Simulation summary

transition-state theory on HSE06-D3(BJ)//r2SCAN+rVV10 predicts that the reaction Ge2H6(g) + H* → GeH3* + GeH4(g) (exchange with a surface group; the molecule's Ge atom gives one of its own H atoms to the leaving group, and takes the surface's) at a surface Si atom on Si(001)-(2×1):H at an in-plane strain of +1.5% (2.44 nm² slab cell) (remark: not checked against measurements) has a log10 of the rate of crossing the barrier in s⁻¹ (from the gas at 1 Torr, per free site, 400 °C) of -5.7, a log10 of the rate of crossing the barrier in s⁻¹ (from the gas at 1 Torr, per free site, 600 °C) of -3.6, a log10 of the rate of crossing the barrier in s⁻¹ (from the gas at 1 Torr, per free site, 800 °C) of -2.2, a log10 of the rate of crossing the barrier in s⁻¹ (from the gas at 1 Torr, per free site, 1000 °C) of -1.2, a log10 of the rate constant of crossing the barrier in s⁻¹ (from the adsorbed state, 400 °C) of 1.4 and a log10 of the rate constant of crossing the barrier in s⁻¹ (from the adsorbed state, 600 °C) of 4.3.
transition-state theory on RPBE//r2SCAN+rVV10 predicts that the reaction O-Co(C5H5)* + H2O → O-Co(OH)* + CpH (co-reactant's ligand exchange; following O-H* + CoCp2 → O-Co(C5H5)* + CpH; the grafted Co is bonded to one O and one OH of the surface) on OH-terminated α-cristobalite SiO2(101), 4.9 single SiOH/nm² (1.63 nm² slab cell) (remark: r2SCAN+rVV10 missed its lab check on barriers; a spin crossing wasn't calculated; the products lie above the transition state; the reference surface isn't in its lowest form; the reference surface relaxed to a lower form) has a log10 of the rate of crossing the barrier in s⁻¹ (from the gas at 1 Torr, per free site, 100 °C) of -7.4, a log10 of the rate of crossing the barrier in s⁻¹ (from the gas at 1 Torr, per free site, 200 °C) of -5.5, a log10 of the rate of crossing the barrier in s⁻¹ (from the gas at 1 Torr, per free site, 300 °C) of -4.2 and a log10 of the rate of crossing the barrier in s⁻¹ (from the gas at 1 Torr, per free site, 400 °C) of -3.3.
transition-state theory on r2SCAN+rVV10 gives the reaction SiH2(g) + Cl* → SiH2Cl* (insertion in a surface bond) at a surface Ge atom next to Si on chlorine-covered silicon (001) 2×1 surface (2.36 nm² slab cell) (remark: not checked against measurements; a higher saddle may lie on the way; a lower path may exist; a structure isn't fully relaxed) a log10 of the rate of crossing the barrier in s⁻¹ (from the gas at 1 Torr, per free site, 1000 °C) of 4.4.